r²SCAN run on Ta4Zr3 in No. 139 finished: states at the Fermi level = 1.12 per eV per atom
r²SCAN run on ordered Hf0.25Zr0.5Ti0.25 in No. 119 finished: states at the Fermi level = 1.33 per eV per atom
r²SCAN run on RhFeMg in No. 129 finished: states at the Fermi level = 0.32 per eV per atom
r²SCAN run on SnPt2Pd2 in No. 12 finished: states at the Fermi level = 0.54 per eV per atom
r²SCAN run on Co6IrPt in P-6m2 finished: states at the Fermi level = 0.79 per eV per atom
r²SCAN run on TaNb4C4 in I4/m finished: states at the Fermi level = 0.34 per eV per atom
r2SCAN+rVV10 run on Bi4RhLa2 in No. 115 finished: states at the Fermi level = 0.82 per eV per atom
r²SCAN run on Pd6ZnAl in Cmmm finished: states at the Fermi level = 0.53 per eV per atom